Calculated properties

LaCoN3(100) surface in No. 2, t_film = 8.1 Å by BLYP (remark: doubtful: it includes the strain energy of another functional's geometry) → E_surf 0.5 J m⁻²